First-principles data

HSE run on an O vacancy in amorphous InGaZnO4, mean over 3 sites with 2 In + 1 Zn around the O site (remark: a learned potential made the glass; probably too shallow; leaves out levels buried in the valence band; some of its traps are shallow in r2SCAN, and may ionise in a larger cell) finished: filled KS defect level referenced to the conduction-band minimum, charge 0 = -1.38 eV
transition-state theory on r²SCAN+rVV10 run on a-SiO2 with an OH site density of 4.1 sites/nm², reaction O-H* + MoCl5 → O-MoCl4* + HCl at a full inhibitor layer of benzotriazole (bound by benzotriazole + OH* → C6H4N3* + H2O; 2.1 per nm²), less one molecule per cell,, in-plane cell area 1.45 nm², pressure of the gas 10 Pa (remark: not checked against measurements; one patch of a glass that a learned potential made; the reference layer relaxed to a lower form; the slab has a lower form; with estimated vibrations) finished: log10 of the desorption rate constant of the gaseous product in s⁻¹ at 400 °C = 12.8, base-10 logarithm of the reactive sticking coefficient, 400 °C = -3.6